DFT results

Calculations on TiIrGe in P-62c with DFT-PBEsol yield a density of states within about 0.4 eV of the Fermi level of 0.459 states/eV per atom.
Calculations on the (11-20) surface plane of MgGa in P-6m2 (film thickness 7.9 Å) with vdW-DF2 (remark: doubtful: it includes the strain energy of another functional's geometry) yield a surface energy of 0.57 J/m2.
With hybrid DFT (HSE06), we obtain for the (010) surface plane of ScMoB2 in Amm2 (film thickness 8.1 Å) a density of states within about 0.2 eV of the Fermi level of 0.493 states/eV per atom.
Calculations on the P_O defect in AlNbO4 in F-43m (1-in-16 replacement) with AM05 yield a net spin moment of the cell of 1 μB.